Q: What does RPBE//r2SCAN+rVV10 give for the reaction Ge2H5* → GeH2* + GeH3* (decomposition of an adsorbed fragment; the group's GeH3 moves to a surface Si atom that is two bonds from its site, and its Ge atom bonds to a surface Si atom that is three or more bonds from its site) at the two atoms of one dimer (Si-Ge2H5 and Si-H) on Si(001)-(2×1) with no spectator adsorbates around the reaction site (lateral cell area of 2.36 nm²) (remark: not checked against measurements; other bonds change too; the surface rearranged as it relaxed)?
A: The reaction energy ΔE is -0.17 eV.

Q: What does rev-vdW-DF2//r2SCAN+rVV10 give for the reaction HfCp(NMe2)3 → Hf(C5H5)(NMe2)2* + NMe2* (HfCp(NMe2)3 = (cyclopentadienyl)tris(dimethylamido)hafnium) at a full inhibitor layer of methanethiol (bound by MeSH → CH3S* + ½ H2; 6.1 per nm²), less one molecule per cell, on clean copper (111) surface (slab cell with a surface area of 1.48 nm²) (remark: not checked against measurements; the inhibitors move aside, over an unknown barrier)?
A: The ΔE_rxn (separated reactants → adsorbed products) is 0.43 eV.

Q: What does rev-vdW-DF2 give for the reaction CHCCHCHCC* → CCHCHCC* + CH* on Ru(10-11) (remark: not checked against measurements)?
A: The surface reaction energy ΔE, each adsorbate in its own cell is -0.53 eV.

Q: What does RPBE//r2SCAN+rVV10 give for the etch step *WBr + *Br → WBr2(g) (the W is an adatom, and takes Br from the terrace) on W(110) with 0.9 Br per nm² on its terrace (1.13 nm² cell) (remark: not checked against measurements; the initial surface has a lower form)?
A: The reaction energy to the adsorbed products, before desorption is -0.29 eV.

Task: estimate the r2SCAN+rVV10//rev-vdW-DF2 result for the conversion of adsorbed CH₃OH and adsorbed fluorine into adsorbed CH₃O and adsorbed HF on Mo(111) (remark: not checked against measurements).
Answer: surface reaction energy ΔE, each adsorbate in its own cell 0.34 eV

Task: estimate the optB88-vdW//r2SCAN+rVV10 result for the reaction [C2H2N3]* + Ru(EtCp)2 → EtCp* + [C2H2N3]Ru(EtCp) (Ru(EtCp)2 = bis(ethylcyclopentadienyl)ruthenium) at a full inhibitor layer of 1,2,4-triazole (bound by triazole + OH* → C2H2N3* + H2O; 3.4 per nm²), less one molecule per cell, on a-SiO₂ (4.1 OH/nm²) (slab cell with a surface area of 1.45 nm²) (remark: not checked against measurements; one patch of a glass that a learned potential made; the slab has a lower form).
Answer: reaction energy to the fully separated products, referenced to the separated reactants 2.31 eV

Task: estimate the RPBE//rev-vdW-DF2 result for the reaction HCl* + O* → OH* + Cl* on Si-terminated MnP-type RhSi(011) (axes b < a < c) (remark: not checked against measurements).
Answer: surface reaction energy ΔE, each adsorbate in its own cell -2.49 eV

Q: What does rev-vdW-DF2 give for the reaction Rh(cyclo[CH2CH2CHCHCH2CHCHCH])(acac)* → Rh(acac)* + cyclo[CH2CH2CHCHCH2CHCHCH]* on Rh(111) (acac: acetylacetonate) (remark: this method puts whole depositions too far uphill)?
A: The surface reaction energy ΔE, each adsorbate in its own cell is 0.45 eV.